Formula; Case; Method; Remark; Solute-induced increase in specific grain boundary resistance [fΩ m²]; ASR (area-specific resistance) [fΩ m²]; Average reflection probability R [%]; Specific Landauer conductance (per unit area) [×10¹⁵ S/m²]
O impurity in the coherent twin boundary (Σ3 [1-10](111) symmetric tilt) of FCC Ir; occupying Ir lattice sites, 5.21 solutes per nm²; PBEsol+SOC + Landauer transport; "the same calculation in r2SCAN missed its lab check on pure metals' clean boundaries; may not be converged"; 0.628; 0.765; 58.1; 0.7595
Sn at the Σ19 (116)[1-10] symmetric tilt grain boundary in bcc Mo; substituting for Mo, 3.27 solute atoms per nm²; r²SCAN + Landauer transport; "this method missed its lab check on pure metals' clean boundaries; the solute changed the boundary's structure; may not be converged"; 0.235; 1.09; 57.4; 0.5285
Al at the Σ3 symmetric tilt GB (coherent twin, plane (112), axis [1-10]) in bcc W; occupying W lattice sites, 1.36 solutes per nm²; PBEsol+SOC + Landauer transport; "the same calculation in r2SCAN missed its lab check on pure metals' clean boundaries; the functionals differ widely on the added resistance; may not be converged"; 0.1; 1.29; 50.3; 0.3888